| formula | space group | theory | result |
|---|---|---|---|
| Sr2Mn3F10 | C2/m | PBE+U | atomic volume 14 Å^3/atom |
| Li2Cd5 | P4/mbm | PET-OMAD-S (machine-learned potential) | atomic volume 20 Å^3/atom |
| Pd2CoNi | P3m1 | AM05 | average DOS within approximately ±0.2 eV of the Fermi level 1.250 states/eV per atom; Fermi-surface average of v_F 2.812 10⁵ m/s; near-E_F spin polarization -67.81 %; highest spin moment of any atom 1.903 Bohr magnetons |
| Sr2PNbO6 | P4/mmm | PBEsol | atomic volume 13 Å^3/atom |